First-principles data

Sr2MgIr3Sb4 (space group C222), Fe substituting for Ir (4-fold site), 1 in 9 / r²SCAN / DOS near EF (about ±0.4 eV) 0.434 states/eV per atom / spin polarisation in the vicinity of the Fermi level -6.00 % / net μ_spin per cell 3.26 Bohr magnetons / maximum site-projected spin moment 3.106 Bohr magnetons
ZrTeS4, Se_S defect (next to 2 Te and 1 Zr) in a sheet, substitution level 1/48 / GGA-PBEsol / computed maximum gap around the Fermi energy 1.230 eV / computed E_gap (HOMO-LUMO) 1.230 eV
Cu6AgIr (space group P4/mmm), Mg_Ag defect, substitution level 1/4 / LDA / DOS near EF (about ±0.4 eV) 0.548 states/eV per atom
ZnMg2N2 (space group I4/mmm), (1 1 0) slab, film thickness 8.8 Å / rev-vdW-DF2 (remark: doubtful: it includes the strain energy of another functional's geometry) / specific surface energy 0.79 J m-2
Al2GaP2Sb (space group Cm), (0 1 0) slab, film thickness 8.0 Å / optB86b-vdW / computed bandgap 1.17 eV
In7ZrS8 (space group P1), intermediate pair configuration / GGA-PBEsol (remark: doubtful: the reference from which the result counts may be unsound) / binding energy Eb of the defect pair (negative for attraction) -0.346 eV
Zn4Hg4SeSTe6 (space group P1) / GGA-PBEsol / average volume per atom 29.3 A^3/atom
Al6BAs7 (space group R3m), neutral As vacancy (site 4 of 7), 56-atom cell, from the pure elements / GGA-PBEsol / energy of formation 3.57 eV
InB4Sb5 (space group Imm2), (1 0 0) slab, film thickness 7.5 Å / GGA-PBEsol / electron affinity (EA) 4.44 eV
Pd6FeMg (space group P4/mmm), Cd_Mg defect, substitution level 1/4 / GGA-PBEsol / a-axis lattice constant 3.872 Å / lattice parameter c 7.735 Å / average distance from the impurity site to the 12 nearest atoms 2.788 Å / relative change in volume per atom 0.524 %
Ta2FeS6 (space group C2/m) / HSE / DOS near EF (about ±0.4 eV) 0.057 states/eV per atom / spin polarisation in the vicinity of the Fermi level 19.09 % / maximum site-projected spin moment 2.531 Bohr magnetons
Pr2O2S (space group P-3m1) / PET-OMat-S (machine-learned potential) / average volume per atom 19.3 A^3/atom
HgSnS2 (space group R-3m), (11-20) slab, film thickness 5.4 Å / HSE / specific surface energy 0.35 J m-2
WTaGe2Si2 (space group P4/mmm), Ge_W^× defect, vs. pure elements, 24 atoms/cell / PET-MAD-S 1.6 (machine-learned potential) / energy of formation 4.16 eV
YSc2In3N6 (space group Pmm2), neutral Sc-on-In antisite (site 3 of 3), 24-atom cell, from the pure elements / HSE (remark: doubtful: it includes the strain energy of another functional's geometry) / energy of formation -4.45 eV
Ag5Pt7 (space group P2/m), Ag_Pt^× defect (next to 5 Ag and 7 Pt), 24 atoms/cell / r2SCAN+SOC / DOS near EF (about ±0.4 eV) 0.700 states/eV per atom